DFT results

| Compound | Space group | Case | Method | Remark | Result |
|---|---|---|---|---|---|
| CuKS | Pnma | - | r2SCAN, of the electrons alone | - | real part of the refractive index 1.921; linear birefringence 0.530 |
| PON | Ima2 | - | r²SCAN | - | calculated smallest valence-to-conduction band separation at the same k-point 5.27 eV |
| HfNBr | Pmmn | - | HSE06+D3 | - | calculated smallest valence-to-conduction band separation at the same k-point 3.26 eV; ρ_calc 7.38 g cm⁻³; energy relative to competing phases 42 meV atom⁻¹ |
| Li3TlHgTe3 | Pmm2 | - | r2SCAN+rVV10 | without LO-TO splitting | highest phonon wavenumber at q = 0 (without LO–TO splitting) 347 cm⁻¹ |
| LuB2C | R-3m | - | r²SCAN | - | average volume per atom 10.7 Å3/atom |
| cubic ZnC2N2 | P-43m | - | HSE06 | - | average volume per atom 20.9 Å3/atom |
| ZrZnNI3 | Pmmn | - | r2SCAN+rVV10 | - | ρ_calc 5.16 g cm⁻³; energy relative to competing phases 21 meV atom⁻¹; cohesion energy 3.93 eV per atom |
| Ga2YLa2 | P4/mbm | - | PBEsol | - | average volume per atom 27.4 Å3/atom |
| ZrInKBr6 | R3 | - | HSE06 | - | calculated smallest valence-to-conduction band separation at the same k-point 3.27 eV |
| BiPtBaAs | Cmcm | - | PBEsol | - | ξ_0 (clean limit) 545 nm; product λ⟨ω²⟩ of EPC constant and mean square phonon frequency 63 meV²; spread of SC gap Δ(k) over the FS 74 %; clean-limit London penetration depth 63 nm; logarithmically averaged phonon energy ħω_log 8.5 meV |
| WZn3N4 | P-43m | - | r²SCAN | - | average volume per atom 12.1 Å3/atom |
| Be2MgCl6 | C222 | - | r²SCAN | - | average volume per atom 23.0 Å3/atom |
| AlHg2Mg2 | I4mm | - | r2SCAN, from the optical spectrum | - | intraband plasma frequency 8.45 eV |
| ScHg2CsCl6 | C2/m | - | DD-r2SCANH with spin-orbit coupling | - | calculated bandgap 4.34 eV |
| NbTi2GeC2 | P6_3/mmc | - | r²SCAN | - | ρ_calc 6.24 g cm⁻³; energy relative to competing phases -18 meV atom⁻¹; cohesion energy 6.68 eV per atom; density of states at the Fermi energy 0.35 per eV per atom |
| CaTiN2 | P4/nmm | - | a calculation of effective masses (r2SCAN on HSE06's structure, without spin-orbit coupling) | or more | electron effective mass in the heaviest direction 50 m0 |
| WCd2S4Br2 | Cm | - | r2SCAN+rVV10 | - | calculated Kane energy E_P of the lowest direct interband transition 0.26 eV |
| VCs3S4 | I-43m | - | r2SCAN+rVV10 | - | ρ_calc 3.45 g cm⁻³; energy relative to competing phases 82 meV atom⁻¹; cohesion energy 3.82 eV per atom |
| Pd3Th2Ge4 | Amm2 | - | r²SCAN | - | average volume per atom 19.6 Å3/atom |
| HfRbCsCl6 | F-43m | - | HSE06 | - | calculated smallest valence-to-conduction band separation at the same k-point 5.55 eV; calculated band gap with SOC 5.45 eV |
| Zn2GeSe4 | I-42m | - | HSE06 with spin-orbit coupling where it matters | - | m_e* 0.38 m0 |
| Ga2Li | I4/mmm | - | r²SCAN | - | average volume per atom 17.6 Å3/atom |
| NaHSe | P2_1/m | - | r2SCAN+rVV10 | - | net magnetization 0.00 μB/atom |
| Ag28O9 | P-42m | wavelength: 555, thickness: 200 | r²SCAN | - | minimum plasma frequency over polarization directions 0.21 eV; intermediate principal plasma energy normalized to the largest 1; reflectance at 555 nm 25 %; quasi-static Q_LSPR (−ε_1/ε_2) at 555 nm 0.00; CIE L* 57; red–green coordinate a* 12 |
| NiK2S2 | Ibam | - | r2SCAN+rVV10 | - | average volume per atom 24.9 Å3/atom |
| In2Ca4N | I4_1/amd | - | r2SCAN+rVV10, for the best-conducting or the mean polarisation | above a zero of ε1 at 0.70 eV that is too damped to count | ħω_p of the lowest plasmon (most conductive polarisation or polarisation average) 10.56 eV |
| La4BiO9S3H | Pm | - | HSE06 with spin-orbit coupling | - | E_g (HSE06+SOC) 1.60 eV; valence-band-edge spin splitting calculated with HSE06 28 meV; HSE06 Rashba coefficient α_R at the VBM 0.40 eV Å; uniaxial share of the spin texture around the valence band maximum, calculated with HSE06 64 %; overall single-axis fraction of the VBM spin texture (HSE06) 64 %; CB-edge spin splitting Δ_c from HSE06 148 meV |
| La2AsO4N3 | P-1 | - | r2SCAN+rVV10 | - | average volume per atom 16.9 Å3/atom |
| CsOH | Pnma | - | r²SCAN | - | net magnetization 0.00 μB/atom |
| Be5Zr | P6/mmm | - | PBEsol | - | phonon-limited TCR at 300 K 0.44 % per K |
| ZnAl2GeN4 | I-42m | - | r2SCAN+rVV10 | - | net magnetization 0.00 μB/atom |
| RbNaH2 | P4/nmm | - | r2SCAN+rVV10 | - | average volume per atom 20.1 Å3/atom |